CuHg2GaTe4 (space group I-42m) by PET-OMat-S (machine-learned potential) => incompressibility 39 GPa
BiAuNaCs (space group Ama2) by PET-OMAD-S (machine-learned potential) => incompressibility 16 GPa
Sr2SiO4 (distrontium silicate) (space group Fddd) by PET-MAD-S 1.6 (machine-learned potential) => incompressibility 92 GPa
MgCdSi2Sb4 (space group I-4) by PET-OMat-S (machine-learned potential) => incompressibility 42 GPa
Ga2In2SSe3 (space group Pm) by HSE06+D3(BJ) => incompressibility 34 GPa
Pd2LaBaSb2 (space group P-3m1) by HSE => incompressibility 67 GPa
RhAgSe2 (space group R3m) by GGA-PBEsol => incompressibility 93 GPa
Al2CaGe2O8 (space group P-3) by SevenNet-l3i5 (machine-learned potential) => incompressibility 87 GPa
InPSnS (space group R3m) by PET-OMat-S (machine-learned potential) => incompressibility 32 GPa
Rb2SeO2F4 (space group I4/mmm) by HSE => incompressibility 17 GPa
AgPdTi4 (space group Cmmm) by EAM (force field) (remark: doubtful: it relaxed to a cell whose proportions differ from the given one's by over 8%) => incompressibility 108 GPa
Ba2SeS2 (space group C2/m) by r²SCAN => incompressibility 42 GPa
PdTaTe3S (space group P3m1) by r2SCAN+D3(BJ) => incompressibility 38 GPa
Ag2Au3Ni3 (space group Fmm2) by EAM (force field) => incompressibility 144 GPa
Ca3BPO3 (space group P6_3/mmc) by MACE-MPA-0+D3(BJ) (machine-learned potential) => incompressibility 64 GPa
InNi2Al (space group P6_3/mmc) by SevenNet-0 (machine-learned potential) => incompressibility 115 GPa